Calculated properties

monoclinic HfO2 [P21/c], Ca on Hf's site next to a vacancy of O, charge +1, spin 1/2, on the O site with 3 Hf at a mean 2.08 Å, about C1 symmetry, nucleus: Hf with 7 O at 2.02 to 2.24 Å, 2.12 Å from the atom with the most spin | PBEsol on HSE06 geometries (remark: this charge is never the stable one; the isotropic part lacks core polarization) | isotropic ¹⁷⁷Hf hyperfine coupling a: -13.7 MHz | axial ¹⁷⁷Hf hyperfine coupling b (A∥ = a + 2b): -0.29 MHz